Calculations on an extra Ba atom in organosilicate glass (SiCOH) with CH2 as a quarter of its bridges (charge +1, Fermi level at mid-gap, mean over cells' lowest sites) with PBEsol on r2SCAN geometries (remark: not checked against measurements; the glass is a bond-switching model) yield a solution energy referenced to bulk Ba of -0.26 eV and a solution energy referenced to the isolated Ba atom of -2.38 eV.
Calculations on amorphous Al2O3 with one added Cd atom (q = 0, average of the lowest-energy sites of the cells) with HSE06 on r2SCAN geometries (remark: not checked against measurements; a learned potential made the glass) yield a solution energy referenced to the isolated Cd atom of 1.49 eV.
Calculations on N bound to the Al vacancy in cubic rhodium aluminide (RhAl) (#221) (N coordinated by 4 Al and 1 Rh, one Rh displaced from its site onto the Al sublattice, vacancy formation energy included, N referenced to N2 gas and removed Al to elemental Al) with r2SCAN meta-GGA (remark: not checked against measurements) yield a solution energy E_sol excluding zero-point energy of 4.87 eV and an E_sol (with ZPE) of 4.89 eV.
Calculations on H trapped at a vacancy of Ni in Ni2Al3 (P-3m1) (H next to 2 Al, including the vacancy's formation, H taken from H2 gas, removed Ni referred to the pure element) with PBEsol on rescaled r2SCAN geometries (remark: not checked against measurements) yield a solution energy E_sol excluding zero-point energy of 2.05 eV and a solution energy including r2SCAN zero-point energy of 2.07 eV.
With PBEsol on r2SCAN geometries, we obtain for an extra La atom in amorphous phosphosilicate with eight Si per P (net charge +1, Fermi energy at midgap, cell average over ground-state sites) (remark: not checked against measurements; the glass is a bond-switching model) a solution energy referenced to bulk La of -2.92 eV and a solution energy referenced to the isolated La atom of -7.66 eV.
With HSE06 on r2SCAN geometries, we obtain for amorphous MgSiO3 with one added Mg atom (q = 0, average of the lowest-energy sites of the cells) (remark: not checked against measurements; a learned potential made the glass) a solution energy referenced to the isolated Mg atom of -1.74 eV.
Calculations on one CO molecule in organosilicate glass (SiCOH) with CH2 as a quarter of its bridges (modelled as Si32C16O48H32) (at one cell's lowest site, centred 2.88 Å from the nearest atom of the undisturbed glass, closest contact O to H 2.58 Å) with r2SCAN on r2SCAN+rVV10 geometries (remark: not checked against measurements; the glass is a bond-switching model) yield an incorporation energy E_inc (free-gas reference, negative means bound) of -0.10 eV.
With r2SCAN+rVV10 on rescaled r2SCAN geometries, we obtain for F bound to the Ti vacancy in cubic titanium mononitride (TiN) (#225) (3 Ti and 4 N around the F atom, energy to form the vacancy counted, F2 gas as the F source, removed Ti placed in a pure Ti reservoir) (remark: not checked against measurements) a solution energy E_sol excluding zero-point energy of 3.53 eV and a solution energy including r2SCAN zero-point energy of 3.57 eV.
With PBEsol on r2SCAN geometries, we obtain for W on V's site in VN (P-6m2) (rich limits set by the pure elements or spontaneous vacancies, ignoring other compounds) (remark: not checked against measurements) a W impurity formation energy in the V-rich limit, referenced to bulk W of 1.24 eV and a W impurity formation energy in the N-rich limit, referenced to bulk W of -1.51 eV.
With PBE0-D3(BJ) on r2SCAN+rVV10 geometries, we obtain for one Ar atom in HfO2 with an amorphous structure (deepest energy well in a single cell, centered 2.24 Å from the closest atom of the undisturbed matrix, with a closest contact of 2.58 Å between Ar and O) (remark: not checked against measurements; a learned potential made the glass) an incorporation energy E_inc (free-gas reference, negative means bound) of 1.49 eV.
With rev-vdW-DF2 on r2SCAN+rVV10 geometries, we obtain for one Ar atom in Nb2O5 with an amorphous structure (deepest energy well in a single cell, centered 2.72 Å from the closest atom of the undisturbed matrix, with a closest contact of 2.87 Å between Ar and O) (remark: not checked against measurements; a learned potential made the glass) an incorporation energy E_inc (free-gas reference, negative means bound) of 0.18 eV.
Calculations on one NO molecule in borophosphosilicate glass (BPSG) with 3 B and 2 P atoms per 14 Si atoms (Si28B6P4O75 cell) (deepest energy well in a single cell, centered 2.76 Å from the closest atom of the undisturbed matrix, with a closest contact of 2.68 Å between N and O) with PBE0-D3(BJ) on r2SCAN+rVV10 geometries (remark: not checked against measurements; the glass is a bond-switching model; the search can miss sites where the gas takes an electron or reacts) yield an incorporation energy E_inc (free-gas reference, negative means bound) of -0.24 eV.